Pb2ZrTiO6 (PZT 50/50) (I4/m) by r2SCAN => atomic volume 13.1 Å³/atom
BaScO2I (C2/c), point defect Te(I), substitution level 1/6 by PBE (remark: doubtful: it includes the strain energy of another functional's geometry) => substitution energy 2.19 eV
(001)-oriented MgZn2O3 surface (Immm), film 13.5 angstroms in thickness by rigid-ion Morse (force field) => surface energy σ 1.98 J m-2
CdAs2 (cadmium diarsenide) (I4122) by r2SCAN => atomic volume 25.4 Å³/atom